- hcp palladium in No. 194: DFT-LDA (remark: doubtful) mean Fermi velocity 2.422 10⁵ m/s
- Sr2LaCu in P4mm: mBEEF (remark: doubtful) mean Fermi velocity 2.199 10⁵ m/s
- Pt2InGa in No. 123: DFT-LDA (remark: doubtful) mean Fermi velocity 6.995 10⁵ m/s
- TaMoW2 in No. 225: mBEEF mean Fermi velocity 8.171 10⁵ m/s
- L10 AuCu in P4/mmm, -2.4% uniaxial strain along [001], other dimensions held: GGA-PBEsol (remark: doubtful) mean Fermi velocity 9.437 10⁵ m/s
- FePdPt2 in P4/mmm: r²SCAN (remark: doubtful) mean Fermi velocity 3.940 10⁵ m/s, spin polarisation near the Fermi level -44.53 %
- Ag2CuIn in No. 139: r2SCAN+rVV10 (remark: doubtful) mean Fermi velocity 12.30 10⁵ m/s
- AgInSn2 in No. 25: LAK mean Fermi velocity 9.704 10⁵ m/s
- Ba3Y in Pmm2: DFT-LDA (remark: doubtful) mean Fermi velocity 2.162 10⁵ m/s
- SrLaIr in P3m1: r²SCAN (remark: doubtful) mean Fermi velocity 3.540 10⁵ m/s, Drude plasma energy (along c) 2.580 eV
- silver indium telluride in No. 166, lattice fixed to that of AgBiTe2: LDA (VWN) mean Fermi velocity 6.142 10⁵ m/s
- CaMgLaAg in P4mm: r²SCAN (remark: doubtful) mean Fermi velocity 3.391 10⁵ m/s
- AgIn2Sb in No. 8: DFT-LDA (remark: doubtful) mean Fermi velocity 8.056 10⁵ m/s
- Hf2ZnCd in P4/mmm: optB88-vdW mean Fermi velocity 3.799 10⁵ m/s
- AuPd in No. 141: r2SCAN+D3(BJ)-ATM mean Fermi velocity 3.821 10⁵ m/s
- InGa2Zn in No. 123, lattice fixed to that of InGa2Sn: GGA-PBEsol (remark: doubtful) mean Fermi velocity 10.41 10⁵ m/s